compound	space group	system	method	surface energy per unit area [J/m²]
CoGaGe	F-43m	(110) surface, 7.9 Å film	DFT (PBEsol)	1.38